Calculated properties

reduced-density amorphous InGaZnO4 (ρ = 5.53 g cm⁻³), O atom (neighbours Zn at 1.87 Å (which has 3 O), Zn at 2.02 Å (4 O), In at 2.13 Å (6 O); 2.38 Å from the defect) with the most spin in its sphere at interstitial H (charge 0; as H on metal; nearest metals Zn at 1.7 Å, Zn at 1.8 Å, Ga at 2.6 Å, Ga at 3.3 Å and Zn at 3.3 Å); HSE06 on r²SCAN geometries (remark: a learned potential made the glass; this form is never the stable one in HSE06); s-like net spin within the atom's PAW radius: 0.007 electrons; α minus β p-electron population in the atom's PAW sphere: 0.312 electrons